Compound  Space group  Case  Theory  Remark  Energy change ΔE on forming the pair from isolated defects [eV]
triclinic Ba₂O₆SSi₂Zn  P1  intermediate pair  PET-OMAD-S (machine-learned potential)  -  -0.072
trigonal AlCd₄S₁₂Zn₇  P3m1  intermediate pair  HSE06  doubtful: it includes the strain energy of another functional's geometry  0.256
La6Cu3Zn10In2Ga9  P2  far pair  PET-MAD-S 1.6 (machine-learned potential)  -  0.098
triclinic Ca₂ClGe₂Hf₂O₉  P1  closely spaced dopants  PBEsol  doubtful: the cells may differ in a second way, such as a distortion that only some of them made, so their differences needn't come from the stated change  -2.505
La7Pt28Al19Sn2  P1  far pair  PET-OMat-S (machine-learned potential)  -  -1.162
Ga6AlCN6  C2221  far pair  r2SCAN+D3(BJ)-ATM  doubtful  -0.045
monoclinic Pd₂₅Ta₉Zn₂  C2  two solute atoms far from each other  r2SCAN+SOC  doubtful: it includes the strain energy of another functional's geometry  0.446
triclinic Au₅PtSb₆Sn₆  P1  two solute atoms far from each other  PET-OMat-S (machine-learned potential)  -  -0.012
Ti2Nb6GaB7  Cm  close pair  SevenNet-l3i5 (machine-learned potential)  -  0.141
In8MgSe7  P3m1  far pair  BEEF-vdW  doubtful: it includes the strain energy of another functional's geometry  -1.084
monoclinic Ag₄GaMg₄Zn₇  C2/m  closely spaced dopants  r2SCAN  doubtful  0.026
triclinic Li₆Nb₂O₆P  P1  intermediate pair  BEEF-vdW  doubtful: it includes the strain energy of another functional's geometry  -0.362
monoclinic Ag₁₀Cu₅Fe  Cm  closely spaced dopants  LDA  doubtful: it includes the strain energy of another functional's geometry  -0.632
triclinic Ga₆HfO₂Zr₉  P1  two solute atoms far from each other  r2SCAN+SOC  doubtful: it includes the strain energy of another functional's geometry  -0.195
triclinic BBa₄O₇  P1  two solute atoms far from each other  HSE06  doubtful: it includes the strain energy of another functional's geometry  -0.654
MgCd7Se4Te4  P3m1  far pair  PET-OMAD-S (machine-learned potential)  doubtful: the cells may differ in a second way, such as a distortion that only some of them made, so their differences needn't come from the stated change  -0.248